DFT results

When Pd4Co4Si3Ge (Pm) is calculated with DFT-r2SCAN, the mean distance from the Pd site to its 13 nearest neighbours is 2.704 Å.